First-principles data

r²SCAN run on ordered Cu2Te2.5S0.5 (Pmmn, orthorhombic), (021) slab finished: surface energy = 0.25 J/m²
r²SCAN run on Zr2Pd3P3 (Pnma, orthorhombic), (100) slab finished: surface energy = 1.18 J/m²
r2SCAN+rVV10 run on Cs2TaCl4F2 (C2/m, monoclinic) finished: calculated band gap = 1.41 eV
r2SCAN+rVV10 run on Nb3SeS3 (P63/m), (11-20) surface finished: work function = 4.71 eV